First-principles data

formula	symmetry	system	method	remark	result
gas-phase protolysis NbH3Cp2 + HCl → NbH3CpCl + CpH	-	-	PW6B95-D3(BJ)//ωB97X-D3(BJ)	the same calculation in ωB97M-V missed its lab check on transition metals' reaction enthalpies	ΔH of reaction at 298 K 88.9 kJ mol⁻¹
Ag in place of one Sc atom in the top plane of the Sc-terminated ScSi(010) surface	-	axes c < a < b	rev-vdW-DF2	this method missed its lab check on pure metals	substitutional energy of Ag at the Sc site (μ_Ag and μ_Sc from the pure solids) 1.91 eV; segregation energy ΔE_seg referenced to a like site 4.8 Å beneath the surface (negative values favour this site) -0.61 eV
non-crystalline In-Ga oxide of metal composition In:Ga = 1:5	-	H atom (of a hydroxyl; nearest O at 0.969 and 2.23 Å; its O has Ga at 1.95 Å (which has 5 O), In at 2.20 Å (6 O)) at interstitial H (charge -1; as a hydroxyl; nearest metals Ga at 2.5 Å, In at 2.7 Å, Ga at 2.7 Å, Ga at 2.9 Å and Ga at 2.9 Å)	r²SCAN	such values missed their lab check, which had only other elements; a learned potential made the glass; metals trap two of the electrons, and in HSE06 such forms are almost never as stable as charge +1	²H C_Q 0.281 MHz; EFG asymmetry parameter η 0.08
alpha-quartz SiO2	P3221	Ge_{Si}–Li_{i} complex, in its lowest form at each charge	HSE06	not checked against measurements	transition level (+1/−1) above E_v 5.24 eV; rate of change with pressure of E_T − E_V for the (+1/-1) level 91 meV/GPa; pressure coefficient of the (+1/-1) transition level relative to the conduction band, as depth below the CBM 14 meV/GPa
reaction Ir(EtCp)(cod)* → Ir(cyclo[C(CHCH3)CHCHCHCH])(cod)* + H* on Ir(211) precovered with 1.1 (EtCp) per nm²	-	1.82 nm² cell, cod: 1,5-cyclooctadiene	r2SCAN+rVV10//rev-vdW-DF2	the same calculation in rev-vdW-DF2 missed its lab check on clean surfaces' barriers; the layer rearranges into a higher form than its reference, and a lower one may exist; the search may have missed a lower arrangement of the layer; the clean surface was searched harder than the layer	transition-state destabilization relative to the clean surface, both energies referenced to the gas (positive = less stable) 0.73 eV
transfer of a N(CH3)2 ligand from adsorbed Mo((CH3)3CN)2(N(CH3)2)2 to the Mo(321) surface, giving Mo((CH3)3CN)2(N(CH3)2)* + N(CH3)2*, with 16.2 B atoms per nm² already adsorbed	-	1.67 nm² cell	r2SCAN+rVV10//rev-vdW-DF2	the same calculation in rev-vdW-DF2 missed its lab check on clean surfaces' barriers	TS energy vs. gas-phase reactant -4.17 eV; transition-state destabilization relative to the clean surface, both energies referenced to the gas (positive = less stable) 1.01 eV
pristine Ru(0001) slab	-	band of the C-C stretch of CH3 bonded to C (one mode per cell) at the reacting site before the step Et* → CH2=CH2* + H* (earlier: Et is adsorbed alone), 1.0 nm² cell	r2SCAN+rVV10	such values missed their lab check in r2SCAN+rVV10	harmonic vibrational wavenumber ν̃ 967 cm⁻¹
MgO	Fm-3m	Re_{Mg}, charge +3, spin 1, about D4h symmetry, nucleus: Mg with 6 O at 2.03 to 2.19 Å, 3.06 Å from the atom with the most spin, mean of 8 alike	r2SCAN on HSE06 geometries	-	e²qQ/h for ²⁵Mg -2.93 MHz; net unpaired spin inside the atomic Voronoi polyhedron 0.004 electrons
Hf at the coincidence interface of Mo(110) with Ru(0001)	-	substituting on the most compressed Mo site, one solute atom per 1.05 nm², matched at 15:16 surface cells, rotated by 24.7°, Ru strained by 3% and 0.9%	r²SCAN	not checked against measurements; an idealized interface, with no sites tried inside the Ru	E_seg relative to a substitutional site in bulk Mo (negative if bound) -0.10 eV
Rh	Fm-3m	in shear on (001) along [110], other stresses relaxed	r²SCAN	-	minimum eigenvalue of the acoustic tensor at 10.5% shear strain 66.0 GPa
non-crystalline In–Ga–Zn oxide with [In]:[Ga]:[Zn] = 1:1:4	-	In atom (bonded to 5 O at 2.07 to 2.28 Å), defect-free, quenched sample 6	HSE06 on r2SCAN geometries	such values missed their lab check, which had only other elements; a learned potential made the glass	nuclear quadrupole interaction constant C_Q(¹¹⁵In) -292 MHz
wurtzite GaN	-	Al_{Ga}–Mg_{Ga} complex, charge 0, spin 1/2, about C1 symmetry, nucleus: Ga with 4 N at 1.91 to 1.96 Å, 1.91 Å from the atom with the most spin, the lower in isotropic coupling's size of 2 such	HSE06	may not be the lowest state of this charge; not fully relaxed; the cell is far too small for this state; the isotropic part lacks core polarization	isotropic hf interaction constant a of ⁶⁹Ga -33.6 MHz; axial hyperfine coupling constant b of ⁶⁹Ga (with A∥ = a + 2b) 1.08 MHz
the reaction Al(N(CH3)2)Br2* → AlBr2* + N(CH3)2* on Al-terminated D023-ZrAl3(110)	-	-	optB88-vdW//rev-vdW-DF2	the same calculation in rev-vdW-DF2 missed its lab check	activation energy from the adsorbed reactant 0.80 eV; TS energy vs. gas-phase reactant -1.96 eV
A-La2O3	-	Y_{La}–Y_{La} complex, charge +1, spin 1/2, about Cs symmetry, nucleus: O with 1 O at 2.36 Å, 2 Y at 2.56 Å and 4 La at 2.64 to 3.08 Å, with the most spin	r2SCAN on HSE06 geometries	-	¹⁷O nuclear quadrupole coupling e²Qq/h -9.73 MHz; net unpaired spin inside the atomic Voronoi polyhedron 0.574 electrons
hydroxylated wurtzite ZnO(0001) with a bridging OH density of 5.6 × 10¹⁴ cm⁻²	-	Cl atom (bonded to B, and to Zn of the surface; one of 2 alike) of intact adsorbed BCl3, coverage 0.92 per nm²	PBEsol ΔSCF on r2SCAN+rVV10 geometries	not checked against measurements; the slab has an unscreened polarization field; at best metastable, as a reacted form is lower; a bond of the surface opens	Cl 2p3/2 core-level shift (CLS) from the line of Cl bound to B in gas-phase BCl3 -5.13 eV
amorphous In-Ga oxide (In:Ga = 1:2)	-	O atom (bonded to 1 In and 2 Ga; to 2 In and 2 Ga without the defect; 1.75 Å from the defect) at interstitial H (charge -1; as a hydroxyl; nearest metals Ga at 2.3 Å, Ga at 2.5 Å, Ga at 2.5 Å, Ga at 2.6 Å and In at 3.0 Å)	r²SCAN	such values missed their lab check; a learned potential made the glass; metals trap two of the electrons, and in HSE06 such forms are almost never as stable as charge +1; includes a lasting rearrangement of the glass	¹⁷O quadrupole coupling constant (C_Q) 4.00 MHz; EFG asymmetry parameter η 0.70
AcOH-assisted H₂O cleavage of the Si-N bond of Si(NH2)3-N(SiH3)2 in water (Si₃N₄ cluster model)	-	3 further explicit waters, etchant at 1 mol/L, associative path	PBE0-D3(BJ)/SMD//B3LYP-D4	this method missed its lab check; in ωB97M-V/SMD it lies below a neighboring minimum, so is no barrier from that side	G_rel of the 2nd TS (H transfer, 25 °C, reference: reactants at infinite separation) -11.3 kJ mol⁻¹
zinc-blende GaAs	F-43m	Si on As's site next to a vacancy of Ga, charge -1, spin 1/2, about Cs symmetry, nucleus: As with 4 Ga at 2.45 to 2.47 Å, 3.99 Å from the atom with the most spin, mean of 2 alike	r2SCAN on HSE06 geometries	this charge is never the stable one; the isotropic part lacks core polarization; in a test radical the isotropic part was over 25% off the all-electron value	Fermi contact hyperfine constant of ⁷⁵As 42.9 MHz; ⁷⁵As anisotropic hyperfine constant b (A∥ = a + 2b) 17.3 MHz
N vacancy near the amorphous Al2O3/amorphous Si3N4 interface	-	4.1 Å into the amorphous Si3N4 from interface 2, at a site bonded to 2 Si	r²SCAN	one site in one model; the same calculation in HSE06 missed its lab check	U_eff (q = 0) 0.32 eV
amorphous In-Zn oxide (In:Zn = 2:1)	-	O atom (bonded to 3 In; to 4 In without the defect; 2.35 Å from the defect) at an O vacancy (charge +2; the missing O was bonded to 3 In and 1 Zn; nearest metals In at 2.3 Å, In at 2.5 Å, In at 2.6 Å, In at 2.8 Å and Zn at 2.9 Å)	HSE06 on r2SCAN geometries	such values missed their lab check; a learned potential made the glass; includes a lasting rearrangement of the glass	¹⁷O quadrupole coupling constant (C_Q) 6.88 MHz
polar orthorhombic (Pca21) HfO2 with Gd on 12.5% of the cation sites and compensating vacancies on 3.12% of the O sites	-	(111) film at -2% biaxial strain, one quasi-random Hf28Gd4O62 cell, uniform polarization reversal with the polar and spacer layers swapping roles	HSE06 on r2SCAN+rVV10 geometries	includes an atom's hop to another site; 4f levels left out	theoretical VBM–CBM gap (at the transition state) 5.40 eV
Pd2Si	P-62m	vacancy-assisted tin migration, on Pd's site, paired with a vacancy of Pd	RPBE on r2SCAN geometries	the same calculation in r2SCAN missed its lab check; an upper bound	extrinsic diffusion activation energy (fixed vacancy concentration) 0.89 eV
InN	P63mc	Na interstitial at the (10-10) IDB* inversion domain boundary, charge +1	HSE06 on r2SCAN geometries	not checked against measurements	segregation energy at the lowest-energy site in the fault (negative = bound) -0.650 eV
C-doped InAlP2 (P-4m2, 6.25% of Al sites substituted, 6.8×10²⁰ cm⁻³)	-	ordered alloy, periodic array of neutral dopants, at the undoped r2SCAN lattice, site symmetry m, no spin-orbit coupling	LAK on r2SCAN geometries	not checked against measurements; another form is close in energy, and other methods may prefer it	shift on doping of the fourth-lowest level into which the conduction band edge splits (minority spin) 0.132 eV; spectral weight of the fourth-lowest level into which the conduction band edge splits (minority spin) 29 %; shift on doping of the fifth-lowest level into which the conduction band edge splits (minority spin) 0.335 eV; spectral weight of the fifth-lowest level into which the conduction band edge splits (minority spin) 8 %